{"compound": "B2 AlNi", "space_group": "Pm-3m", "system": "lattice fixed to that of AlCu", "method": "optB88-vdW", "magnetic moment [Bohr magnetons per atom]": 0.00}
{"compound": "orthorhombic Cr4OSe3Cl4", "space_group": "Pmm2", "system": "lattice fixed to that of Cr4OS3Cl4", "method": "rev-vdW-DF2", "magnetic moment [Bohr magnetons per atom]": 1.00}
{"compound": "cubic lutetium iron boride Lu2Fe21B6", "space_group": "Fm-3m", "method": "DFT-PBE", "magnetic moment [Bohr magnetons per atom]": 1.45}
{"compound": "hexagonal ordered W0.5Mo0.5BiCl", "space_group": "P-6m2", "method": "DFT (LDA)", "magnetic moment [Bohr magnetons per atom]": 0.00}
{"compound": "orthorhombic intermetallic PtNi2", "space_group": "Immm", "system": "under uniaxial strain of -3% in the [100] direction", "method": "DFT (r2SCAN)", "magnetic moment [Bohr magnetons per atom]": 0.64}
{"compound": "hexagonal niobium chromium selenide NbCrSe2", "space_group": "P-6m2", "method": "RPBE", "remark": "not the ground state", "magnetic moment [Bohr magnetons per atom]": 1.05}
{"compound": "tetragonal intermetallic Fe3Co2Mn", "space_group": "P4/mmm", "system": "(001) in-plane biaxial strain of -3%", "method": "DFT-PBE", "magnetic moment [Bohr magnetons per atom]": 1.98}
{"compound": "cubic intermetallic LaMn12Fe", "space_group": "Fm-3c", "method": "DFT-PBE", "magnetic moment [Bohr magnetons per atom]": 0.00}